Calculated properties

Within PBE, ScCo2Sb in Fm-3m, No. 225 is found to have a magnetization M of 0.5 μ_B/atom. Within HSE06, LuAgCu4S4 in P2/m, No. 10 is found to have a magnetization M of 0.0 μ_B/atom. Ni3Cr2F12 in R-3 was studied in PBE, where its magnetization M equals 0.0 μ_B/atom. Within PBE, KBaNbSe4 in P2_1/m, No. 11 is found to have a magnetization M of 0.0 μ_B/atom. Within PBE, MnFe2Co in F-43m, No. 216 is found to have a magnetization M of 2.0 μ_B/atom. Within HSE06, CsTlCa2F6 in Fm-3m, No. 225 is found to have a magnetization M of 0.0 μ_B/atom. Within r2SCAN+D4, SbBrCl4 in P1, No. 1 is found to have a magnetization M of 0.0 μ_B/atom. Within r2SCAN+rVV10, La2SnCl2 in P-3m1, No. 164 is found to have a magnetization M of 0.0 μ_B/atom. Ac2GeCl2 in P-3m1 was studied in PBE, where its magnetization M equals 0.0 μ_B/atom. PaGe2Si in P4/mmm, No. 123 was studied in r2SCAN, where its magnetization M equals 0.0 μ_B/atom. SrLa3Bi3Te in P4/mmm, No. 123 was studied in r2SCAN, where its magnetization M equals 0.0 μ_B/atom. NbRh2Zn in Fm-3m was studied in r2SCAN, where its magnetization M equals 0.0 μ_B/atom.